Computed values

compound & theory & log10 of the permeability in mol/(m s Pa^½) \\
\hline
H in W (10 ppm vacancies, 500°C) & PBE with harmonic transition-state theory and trapping & -14.90 \\